DFT results

hybrid DFT (HSE06) run on ordered In0.5Al0.5P (P-4m2, No. 115), Bi substituting for Al finished: minimum Bi–P interatomic distance in charge state +2 = 2.58 Å, off-center displacement of Bi (charge state +2) = 0.01 Å, minimum Bi–P interatomic distance in charge state +1 = 2.66 Å, off-center displacement of Bi (charge state +1) = 0.01 Å, minimum Bi–P interatomic distance in charge state 0 = 2.71 Å, off-center displacement of Bi (charge state 0) = 0.01 Å